(11-20) AuInSe2 surface (space group R3m, no. 160), film thickness 4.3 Å by DFT-PBE -> ionization energy 5.47 eV